{"formula": "Bi3SbTe6", "sg": "R3m", "xc": "r2SCAN+D4", "calculated electronic band gap [eV]": 0.6}